Computed values

B adsorbed on Cu(111), 2.0 B/nm², most stable site
functional: rev-vdW-DF2
vertical position of B above the clean surface's outermost atoms: 1.22 Å
d_min(B–Cu): 1.94 Å
Bader charge on B: -0.01 e

B at a subsurface interstitial site of Si-terminated C54-TiSi2(111), axes a < b < c, 1.5 B atoms/nm², most stable site up to 2.15 Å deep
functional: rev-vdW-DF2
remark: the clean surface is partly reconstructed
vertical position of B above the clean surface's outermost atoms: -2.16 Å
d_min(B–Si): 1.99 Å
Bader charge on B: -1.78 e

B in place of one Si atom 1.9 Å below the Si-terminated PtSi(011) surface, axes b < a < c
functional: rev-vdW-DF2
vertical position of B above the clean surface's outermost atoms: -1.13 Å
shift of B from its lattice site: 0.74 Å
d_min(B–Pt): 2.20 Å
d_min(B–Si): 2.34 Å
Bader charge on B: 0.21 e
maximum host-atom displacement: 0.27 Å

B substituting for one Ti atom at a depth of 0.2 Å in Si/Ti-terminated Ti5Si3(0001), B moves off-site on relaxation
functional: rev-vdW-DF2
vertical position of B above the clean surface's outermost atoms: -1.20 Å
shift of B from its lattice site: 1.97 Å
d_min(B–Ti): 2.17 Å
d_min(B–Si): 2.22 Å
Bader charge on B: -1.40 e
maximum host-atom displacement: 0.78 Å